Computed values

When the gas-phase oxidative-addition pathway from Ni(CO)3 + CH3OH to NiH(CH3O)(CO)3 is calculated with PBE0-D3(BJ)//ωB97X-D3(BJ) (remark: the same calculation in ωB97M-V missed its lab check on activation energies; a far lower saddle may exist), the activation enthalpy at 298 K (from separated reactants, singlet path) is 176.4 kJ/mol.
We ran r2SCAN-D4//ωB97X-D3(BJ) on the gas-phase ligand exchange MoH2Cp2 + SiH3N(CH3)2 → MoH(N(CH3)2)Cp2 + SiH4 (remark: not checked against measurements; part of the path wasn't followed, so the barrier may be higher) and found that its activation enthalpy at 298 K (from separated reactants, singlet path) is 212.8 kJ/mol.
We ran PBE0-D3(BJ) on the gas-phase reaction GeH3(OiPr) → GeH4 + Me2CO (remark: not checked against measurements) and found that its activation enthalpy at 298 K (one step) is 244.7 kJ/mol and its activation entropy at 298 K and 1 bar (one step) is -13 J/(mol K).
When the gas-phase reaction Al(MeCp)(CH3)2 → AlH(CH3)2 + cyclo[C(CH2)CHCHCHCH] is calculated with RPBE//PBE0-D3(BJ) (remark: the same calculation in ωB97M-V missed its lab check on main-group barriers; a bond opens before this saddle, over an unknown barrier), the activation enthalpy at 298 K (one step) is 153.5 kJ/mol.
We ran PBE0-D3(BJ) on the gas-phase reaction SeH(NiPr2) → Se + HNiPr2 (remark: not checked against measurements; the products need a change of spin) and found that its activation enthalpy at 298 K (one step) is 130.2 kJ/mol and its activation entropy at 298 K and 1 bar (one step) is -6 J/(mol K).
When the gas-phase oxidative addition Ru(C6H6) + HCl → RuH(C6H6)Cl is calculated with PW6B95-D3(BJ)//ωB97X-D3(BJ) (ωB97X-V for some structures) (remark: the same calculation in ωB97M-V missed its lab check on activation energies; spin-contaminated), the activation enthalpy at 298 K (from separated reactants, singlet path) is -8.9 kJ/mol.
When MoO2Br2 + Al(C2H5)3 → MoO2(C2H5)Br + Al(C2H5)2Br (gas-phase ligand exchange) is calculated with PBE0-D3(BJ)//ωB97X-D3(BJ) (remark: not checked against measurements), the activation enthalpy at 298 K (from separated reactants, singlet path) is -45.8 kJ/mol.
When the gas-phase reaction InMe3 + H2O → InMe2(OH) + CH4 is calculated with ωB97M(2)//PBE0-D3(BJ) (remark: not checked against measurements; the barrier from the reactants' complex may be much higher), the activation enthalpy at 298 K (one step, from separated reactants) is 41.0 kJ/mol.
We ran ωB97M(2)//ωB97M-V on the gas-phase reaction Mo(NMe2)6 → MoH(NMe2)5 + MeN=CH2 (remark: not checked against measurements) and found that its activation enthalpy at 298 K (one step) is 248.8 kJ/mol.
When the gas-phase reaction ZnCl(NHEt) → ZnCl(NH2) + C2H4 is calculated with CCSD(T)//PBE0-D3(BJ) (remark: not checked against measurements), the activation enthalpy at 298 K (one step) is 270.9 kJ/mol.
When the gas-phase reaction CH3CH2OH → C2H4 + H2O is calculated with r2SCAN+rVV10//PBE0-D3(BJ) (remark: the same calculation in ωB97M-V missed its lab check on main-group barriers), the activation enthalpy at 298 K (one step) is 253.1 kJ/mol.
We ran CCSD(T)//ωB97X-D3(BJ) on the gas-phase abstraction SiH2(CH3)2 + OH → SiH2(CH2)(CH3) + H2O (remark: the same calculation in ωB97M-V missed its lab check on activation energies) and found that its activation enthalpy at 298 K (from separated reactants, doublet path) is 8.7 kJ/mol.